Computed values

compound  case  theory  remark  result
CCHCHCHCCHCH2CO(ads) → CCHCHCHCCCH2CO(ads) + H(ads) on the Rh(211) surface  -  rev-vdW-DF2  -  C-H distance in the transition state (breaking bond) 1.52 Å; magnitude of the transition state's imaginary frequency (rigid slab) 758 cm-1; net Bader charge on the adsorbate in the transition state -1.07 e; zero-point correction to the forward barrier -0.15 eV
Pca2₁ HfO2 with Gd on 6.25% and Nb on 6.25% of the cation sites  stress-free, one quasi-random Hf28Gd2Nb2O64 cell, single domain, axis 1 the long one and 3 along the polarization as counted from fluorite  PBEsol  not checked against measurements  piezoelectric constant d33 -2.2 pm/V; piezoelectric constant d31 -3.1 pm/V; piezoelectric constant d32 -1.9 pm/V; piezoelectric constant d15 -2.8 pm/V; piezoelectric constant d24 8.6 pm/V; piezoelectric constant d33,f of a clamped film (along c) -3.85 pm/V